{"compound": "PtZrTiS6", "system": "two-dimensional (2D) nanosheet", "method": "r2SCAN", "hole conductivity effective mass (directional harmonic mean) [m_0]": 0.460}
{"compound": "Pb2ZrSnO6", "space_group": "Cm", "method": "PBE", "hole conductivity effective mass (directional harmonic mean) [m_0]": 0.629}
{"compound": "rutile SnO2", "space_group": "P4_2/mnm", "system": "+0.5% equibiaxial strain in (001)", "method": "LAK", "hole conductivity effective mass (directional harmonic mean) [m_0]": 1.511}
{"compound": "Sr2CaTi3O9", "space_group": "P4/mmm", "system": "at 4.5 GPa", "method": "r2SCAN", "remark": "doubtful", "hole conductivity effective mass (directional harmonic mean) [m_0]": 1.133}